First-principles data

orthorhombic ordered Mg0.2Zn0.8Se [Cmc2_1, #36] was studied in r2SCAN, at 0 K, by one route, where its spontaneous electric polarisation (P_s) equals 55.9 μC/cm2.